Calculated properties

orthorhombic Mo1 Ta7 (Cmmm, no. 65), under biaxial strain of -2.4% in the (010) plane
functional: r2SCAN
calculated band gap: 0.0 eV

orthorhombic As1 Ga2 In1 N2 (Imm2, no. 44), under biaxial strain of +1.5% in the (001) plane
functional: r2SCAN
calculated band gap: 0.0 eV